DFT results

CoC₈O₄F₄·4H₂O (#2) / r²SCAN+U+rVV10 / average atomic basin volume of cobalt from Bader analysis: 9.3 Å^3 / average atomic basin volume of hydrogen from Bader analysis: 1.7 Å^3 / average atomic basin volume of carbon from Bader analysis: 7.6 Å^3 / average atomic basin volume of oxygen from Bader analysis: 15.6 Å^3 / average atomic basin volume of fluorine from Bader analysis: 13.7 Å^3
F6 Li2 Ru1 (#136) / DFT-r2SCAN / average atomic basin volume of lithium from Bader analysis: 2.9 Å^3 / average atomic basin volume of ruthenium from Bader analysis: 10.5 Å^3 / average atomic basin volume of fluorine from Bader analysis: 13.4 Å^3